{"formula": "tetragonal Pd1 Sn8 Sr2", "sg": "P4/mmm, no. 123", "xc": "r2SCAN", "plasma energy ħω_p [eV]": 3.89, "Fermi-surface rms average of vF [×10⁵ m/s]": 6.34, "λ × ρ0 [×10⁻¹⁶ Ω m²]": 22.8, "lowest Drude plasma frequency [eV]": 3.82, "largest principal plasma frequency [eV]": 4.03, "ρλ along the most favorable axis [×10⁻¹⁶ Ω m²]": 21.0}
{"formula": "orthorhombic Al3 Ca4 Pd1", "sg": "Pmm2, no. 25", "xc": "r2SCAN", "plasma energy ħω_p [eV]": 3.49, "Fermi-surface rms average of vF [×10⁵ m/s]": 4.79, "λ × ρ0 [×10⁻¹⁶ Ω m²]": 21.3, "lowest Drude plasma frequency [eV]": 1.86, "largest principal plasma frequency [eV]": 4.61, "ρλ along the most favorable axis [×10⁻¹⁶ Ω m²]": 13.5}
{"formula": "BaCu6As2", "sg": "P4/mmm", "xc": "r2SCAN", "plasma energy ħω_p [eV]": 4.36, "Fermi-surface rms average of vF [×10⁵ m/s]": 5.96, "λ × ρ0 [×10⁻¹⁶ Ω m²]": 17.6, "lowest Drude plasma frequency [eV]": 3.40, "largest principal plasma frequency [eV]": 4.77, "ρλ along the most favorable axis [×10⁻¹⁶ Ω m²]": 15.3}
{"formula": "tetragonal Cr1 Mn1 N2", "sg": "I-42d, no. 122", "xc": "r2SCAN", "plasma energy ħω_p [eV]": 1.48, "Fermi-surface rms average of vF [×10⁵ m/s]": 2.59, "λ × ρ0 [×10⁻¹⁶ Ω m²]": 61.0, "lowest Drude plasma frequency [eV]": 1.39, "largest principal plasma frequency [eV]": 1.52, "ρλ along the most favorable axis [×10⁻¹⁶ Ω m²]": 57.9}
{"formula": "orthorhombic Al3 Pt1", "sg": "Cmcm, no. 63", "xc": "r2SCAN", "plasma energy ħω_p [eV]": 5.35, "Fermi-surface rms average of vF [×10⁵ m/s]": 8.13, "λ × ρ0 [×10⁻¹⁶ Ω m²]": 15.4, "lowest Drude plasma frequency [eV]": 4.52, "largest principal plasma frequency [eV]": 5.88, "ρλ along the most favorable axis [×10⁻¹⁶ Ω m²]": 12.9}
{"formula": "orthorhombic Cu1 Zn3 Zr3", "sg": "Imm2, no. 44", "xc": "r2SCAN", "plasma energy ħω_p [eV]": 3.23, "Fermi-surface rms average of vF [×10⁵ m/s]": 3.43, "λ × ρ0 [×10⁻¹⁶ Ω m²]": 17.1, "lowest Drude plasma frequency [eV]": 1.96, "largest principal plasma frequency [eV]": 4.23, "ρλ along the most favorable axis [×10⁻¹⁶ Ω m²]": 10.3}
{"formula": "rhombohedral As3 Ge1 Te4 Y8", "sg": "R-3m, no. 166", "xc": "r2SCAN+rVV10", "plasma energy ħω_p [eV]": 3.80, "Fermi-surface rms average of vF [×10⁵ m/s]": 6.68, "λ × ρ0 [×10⁻¹⁶ Ω m²]": 23.6, "lowest Drude plasma frequency [eV]": 3.11, "largest principal plasma frequency [eV]": 4.10, "ρλ along the most favorable axis [×10⁻¹⁶ Ω m²]": 20.5}
{"formula": "monoclinic Ag1 Br6 K2 Pb1", "sg": "P2_1/c, no. 14", "xc": "r2SCAN+rVV10", "plasma energy ħω_p [eV]": 1.80, "Fermi-surface rms average of vF [×10⁵ m/s]": 4.25, "λ × ρ0 [×10⁻¹⁶ Ω m²]": 66.1, "lowest Drude plasma frequency [eV]": 1.58, "largest principal plasma frequency [eV]": 2.01, "ρλ along the most favorable axis [×10⁻¹⁶ Ω m²]": 58.4}
{"formula": "orthorhombic Fe1 Ti3", "sg": "Cmcm, no. 63", "xc": "r2SCAN", "plasma energy ħω_p [eV]": 2.37, "Fermi-surface rms average of vF [×10⁵ m/s]": 1.68, "λ × ρ0 [×10⁻¹⁶ Ω m²]": 16.2, "lowest Drude plasma frequency [eV]": 1.54, "largest principal plasma frequency [eV]": 3.44, "ρλ along the most favorable axis [×10⁻¹⁶ Ω m²]": 8.47}
{"formula": "cubic Ir1 Mg1 Rh1 Sc1", "sg": "F-43m, no. 216", "xc": "r2SCAN", "plasma energy ħω_p [eV]": 6.67, "Fermi-surface rms average of vF [×10⁵ m/s]": 8.09, "λ × ρ0 [×10⁻¹⁶ Ω m²]": 9.14}
{"formula": "HfZrSi", "sg": "Ima2", "xc": "r2SCAN", "plasma energy ħω_p [eV]": 3.42, "Fermi-surface rms average of vF [×10⁵ m/s]": 4.48, "λ × ρ0 [×10⁻¹⁶ Ω m²]": 20.1, "lowest Drude plasma frequency [eV]": 2.75, "largest principal plasma frequency [eV]": 4.46, "ρλ along the most favorable axis [×10⁻¹⁶ Ω m²]": 12.2}
{"formula": "orthorhombic Ag3 Ga2 Mg2", "sg": "Immm, no. 71", "xc": "r2SCAN", "plasma energy ħω_p [eV]": 6.67, "Fermi-surface rms average of vF [×10⁵ m/s]": 10.4, "λ × ρ0 [×10⁻¹⁶ Ω m²]": 12.3, "lowest Drude plasma frequency [eV]": 6.41, "largest principal plasma frequency [eV]": 6.87, "ρλ along the most favorable axis [×10⁻¹⁶ Ω m²]": 11.6}
{"formula": "Mg8Pd2Zn", "sg": "Cm", "xc": "r2SCAN", "plasma energy ħω_p [eV]": 5.68, "Fermi-surface rms average of vF [×10⁵ m/s]": 8.48, "λ × ρ0 [×10⁻¹⁶ Ω m²]": 13.7, "lowest Drude plasma frequency [eV]": 4.95, "largest principal plasma frequency [eV]": 6.02, "ρλ along the most favorable axis [×10⁻¹⁶ Ω m²]": 12.0}
{"formula": "V2Rh3Ir3", "sg": "Pm", "xc": "r2SCAN", "plasma energy ħω_p [eV]": 4.84, "Fermi-surface rms average of vF [×10⁵ m/s]": 5.31, "λ × ρ0 [×10⁻¹⁶ Ω m²]": 11.6, "lowest Drude plasma frequency [eV]": 4.66, "largest principal plasma frequency [eV]": 5.12, "ρλ along the most favorable axis [×10⁻¹⁶ Ω m²]": 9.85}
{"formula": "monoclinic La3 Pd3 Si1", "sg": "C2/m, no. 12", "xc": "r2SCAN", "plasma energy ħω_p [eV]": 2.59, "Fermi-surface rms average of vF [×10⁵ m/s]": 3.04, "λ × ρ0 [×10⁻¹⁶ Ω m²]": 24.4, "lowest Drude plasma frequency [eV]": 2.01, "largest principal plasma frequency [eV]": 2.91, "ρλ along the most favorable axis [×10⁻¹⁶ Ω m²]": 18.0}
{"formula": "Y12Ni6Si", "sg": "Im-3", "xc": "r2SCAN", "plasma energy ħω_p [eV]": 1.78, "Fermi-surface rms average of vF [×10⁵ m/s]": 1.77, "λ × ρ0 [×10⁻¹⁶ Ω m²]": 30.6, "degree of spin polarization of the current [%]": -1}
{"formula": "orthorhombic Ni3 Rh2", "sg": "Immm, no. 71", "xc": "r2SCAN", "plasma energy ħω_p [eV]": 6.03, "Fermi-surface rms average of vF [×10⁵ m/s]": 4.22, "λ × ρ0 [×10⁻¹⁶ Ω m²]": 6.75, "lowest Drude plasma frequency [eV]": 4.97, "largest principal plasma frequency [eV]": 6.97, "ρλ along the most favorable axis [×10⁻¹⁶ Ω m²]": 5.15}
{"formula": "cubic Ca6 O8 Ta1", "sg": "Fm-3m, no. 225", "xc": "r2SCAN", "plasma energy ħω_p [eV]": 2.08, "Fermi-surface rms average of vF [×10⁵ m/s]": 2.73, "λ × ρ0 [×10⁻¹⁶ Ω m²]": 32.2, "degree of spin polarization of the current [%]": 12}
{"formula": "trigonal Ag8 Bi3 Ca1", "sg": "P3m1, no. 156", "xc": "r2SCAN", "plasma energy ħω_p [eV]": 2.99, "Fermi-surface rms average of vF [×10⁵ m/s]": 5.32, "λ × ρ0 [×10⁻¹⁶ Ω m²]": 30.8, "lowest Drude plasma frequency [eV]": 2.59, "largest principal plasma frequency [eV]": 3.17, "ρλ along the most favorable axis [×10⁻¹⁶ Ω m²]": 27.5}
{"formula": "LaPd8In2", "sg": "C2/m", "xc": "r2SCAN", "plasma energy ħω_p [eV]": 3.82, "Fermi-surface rms average of vF [×10⁵ m/s]": 5.06, "λ × ρ0 [×10⁻¹⁶ Ω m²]": 18.3, "lowest Drude plasma frequency [eV]": 3.44, "largest principal plasma frequency [eV]": 4.07, "ρλ along the most favorable axis [×10⁻¹⁶ Ω m²]": 16.8}
{"formula": "mu-Nb6Fe7", "sg": "R-3m", "xc": "r2SCAN", "plasma energy ħω_p [eV]": 2.35, "Fermi-surface rms average of vF [×10⁵ m/s]": 1.96, "λ × ρ0 [×10⁻¹⁶ Ω m²]": 19.0, "lowest Drude plasma frequency [eV]": 1.48, "largest principal plasma frequency [eV]": 2.68, "ρλ along the most favorable axis [×10⁻¹⁶ Ω m²]": 14.8}
{"formula": "Mg5Ag2", "sg": "Ibam", "xc": "r2SCAN", "plasma energy ħω_p [eV]": 6.46, "Fermi-surface rms average of vF [×10⁵ m/s]": 9.49, "λ × ρ0 [×10⁻¹⁶ Ω m²]": 12.1, "lowest Drude plasma frequency [eV]": 6.23, "largest principal plasma frequency [eV]": 6.73, "ρλ along the most favorable axis [×10⁻¹⁶ Ω m²]": 11.2}
{"formula": "orthorhombic Ag10 Ba1 Ga2", "sg": "Fmmm, no. 69", "xc": "r2SCAN", "plasma energy ħω_p [eV]": 4.83, "Fermi-surface rms average of vF [×10⁵ m/s]": 7.79, "λ × ρ0 [×10⁻¹⁶ Ω m²]": 17.3, "lowest Drude plasma frequency [eV]": 4.14, "largest principal plasma frequency [eV]": 5.20, "ρλ along the most favorable axis [×10⁻¹⁶ Ω m²]": 15.0}
{"formula": "monoclinic La5 Mg8 Sn8", "sg": "C2/m, no. 12", "xc": "r2SCAN", "plasma energy ħω_p [eV]": 1.38, "Fermi-surface rms average of vF [×10⁵ m/s]": 2.52, "λ × ρ0 [×10⁻¹⁶ Ω m²]": 72.2, "lowest Drude plasma frequency [eV]": 1.05, "largest principal plasma frequency [eV]": 1.78, "ρλ along the most favorable axis [×10⁻¹⁶ Ω m²]": 47.4}